First-principles data

* NaZnP (space group P4/nmm): DD-r2SCANH with spin-orbit coupling computed bandgap energy 1.9 eV
* Cu2S (space group P-1): HSE06 computed bandgap energy 0.7 eV; vs measured: Cu2S (phase not stated): band gap = 1.21 eV
* orthorhombic Co2MnSc3C3 (space group Cccm): r²SCAN computed bandgap energy 0.0 eV
* tetragonal NaCsF2 (space group P4/nmm): r²SCAN computed bandgap energy 6.6 eV
* monoclinic Nb2PdS6 (space group C2/m): HSE06 computed bandgap energy 0.0 eV
* tetragonal Rb2SiBrF5 (space group P4/nmm): QSGW computed bandgap energy 9.7 eV
* monoclinic As2Se2S (space group P2_1): HSE06+D3 computed bandgap energy 1.4 eV; vs measured: As2Se2S (amorphous): optical gap = 1.94 eV
* LiRhF6 (space group R-3): r²SCAN computed bandgap energy 0.3 eV
* Rb2PtAs2 (space group Cmcm): PBE computed bandgap energy 0.4 eV
* orthorhombic Pt5ZrSc2Pa2 (space group Cmcm): r²SCAN computed bandgap energy 0.0 eV
* rhombohedral TiNa2TeO6 (space group R3): HSE06 computed bandgap energy 4.4 eV
* monoclinic TaPaO5 (space group C2/c): HSE06 computed bandgap energy 4.4 eV
* rhombohedral AuNa3S2 (space group R-3c): HSEsol computed bandgap energy 3.4 eV
* hexagonal Na7C2O6F3 (space group P-6): r²SCAN computed bandgap energy 4.2 eV
* monoclinic Hf2TeBr6 (space group C2/m), spin-restricted: r2SCAN+rVV10 computed bandgap energy 1.6 eV
* monoclinic tritellurium dichloride (space group P2_1/c): HSE06 computed bandgap energy 1.9 eV; vs measured: optical gap = 1.3 eV (powder, diffuse reflectance)
* Cs3As2Cl9 (space group R3m): HSE06 computed bandgap energy 3.7 eV
* Sr3Fe2W2O12 (space group R3): r2SCAN+U computed bandgap energy 2.3 eV
* Li2MgNiH4 (space group I-4): HSE06 computed bandgap energy 1.4 eV
* TaNb4MoAl2 (space group P-4m2): r2SCAN+rVV10 computed bandgap energy 0.0 eV
* MoTeSe (space group P-3m1): HSE06 computed bandgap energy 0.9 eV
* monoclinic HBr3 (space group P2_1): HSE06 computed bandgap energy 3.1 eV
* elpasolite-type K2NaGaF6 (space group Fm-3m): HSE06 computed bandgap energy 8.7 eV
* orthorhombic SrBa2Cl6 (space group Immm): r2SCAN0 computed bandgap energy 7.8 eV
* cubic GaLiNaSb (space group F-43m): HSE06 computed bandgap energy 0.7 eV
* triclinic Pt5K2Br12 (space group P-1): HSE06 computed bandgap energy 2.2 eV
* Si7H10 (space group R3): HSE06 computed bandgap energy 3.9 eV
* SrI2 (space group C2/m): r²SCAN computed bandgap energy 4.6 eV
* tetragonal In4Rb5I9 (space group P4): r²SCAN computed bandgap energy 2.7 eV
* tetragonal yttrium dichloride (space group I4/mmm): PBE computed bandgap energy 0.0 eV
* orthorhombic MoW3B4 (space group Amm2): r²SCAN computed bandgap energy 0.0 eV
* orthorhombic ZnCdS2 (space group Pna2_1): HSE06 computed bandgap energy 2.7 eV